{"compound": "VCoNi2", "space_group": "Cmcm", "method": "DFT-r2SCAN", "shear modulus [GPa]": 106, "Young's modulus [GPa]": 274}
{"compound": "orthorhombic Rb₄N₅(N₃)Br₂", "space_group": "Amm2, orthorhombic", "method": "DFT-HSE06", "calculated least direct gap [eV]": 4.95}
{"compound": "monoclinic Rb₃(OH)₃·2H₂O", "space_group": "Cm, monoclinic", "method": "r²SCAN+rVV10", "volume [Å³ per atom]": 13}
{"compound": "hexagonal Zr₂Mo₃Fe", "space_group": "P6₃/mmc, hexagonal", "method": "DFT-r2SCAN", "density [g/cm³]": 8.34, "cohesive energy [eV/atom]": 5.58, "states at Fermi level [per eV per atom]": 0.664}
{"compound": "LiMn2Cr2O8", "space_group": "Imm2", "method": "DFT-r2SCAN", "largest atomic moment [μB]": 2.53, "magnetisation [T]": 0.00, "lead of parallel spins over the best other order [meV per magnetic atom]": -6}
{"compound": "Ba2FeAlO6", "space_group": "P63mc", "method": "r²SCAN+U", "calculated band gap [eV]": 1.0}
{"compound": "tetragonal Zr₆Rh₂Au", "space_group": "I4/mcm, tetragonal", "method": "DFT-r2SCAN", "volume [Å³ per atom]": 20}
{"compound": "β-NaFeO2-type lithium thiogallate", "system": "gap: G0W0, wavelength: 589, thickness: 500", "method": "r²SCAN+rVV10 with independent particles and G0W0's gap, at long wavelengths", "long-wave refractive index by independent particles": 2.09, "long-wave birefringence by independent particles": 0.014}
{"compound": "rhombohedral Ba₂LuBiO₆", "space_group": "R3̄, rhombohedral", "method": "r²SCANh", "calculated band gap [eV]": 3.3}
{"compound": "H3B7O9", "space_group": "R3", "method": "DFT-PBE", "density [g/cm³]": 0.70, "energy above competing phases [meV/atom]": 31, "cohesive energy [eV/atom]": 6.00}
{"compound": "TlSBr7", "space_group": "R3", "method": "r²SCAN+rVV10", "energy of formation [eV per atom]": -0.2}
{"compound": "orthorhombic K₂BaSrAs₂", "space_group": "Pmn2₁, orthorhombic", "method": "a fit to the RPA's screening (on r²SCAN's bands)", "inverse range of the screening [Å⁻¹]": 1.12}
{"compound": "tetragonal Ba₂O(O₂)", "space_group": "P4/mmm, tetragonal", "method": "DFT-r2SCAN", "volume [Å³ per atom]": 19}
{"compound": "tetragonal Zr₂Ni₃As₂Te", "space_group": "I4̄m2, tetragonal", "method": "DFT-r2SCAN", "net moment [μB per atom]": 0.0}
{"compound": "rhombohedral Sr₃NiScO₆", "space_group": "R3̄c, rhombohedral", "method": "DFT-r2SCAN", "density [g/cm³]": 5.29, "energy above competing phases [meV/atom]": -17, "cohesive energy [eV/atom]": 5.65, "states at Fermi level [per eV per atom]": 0.45}
{"compound": "K2W3Mo3Se6", "space_group": "P31m", "method": "DFT-HSE06", "calculated least direct gap [eV]": 0.68}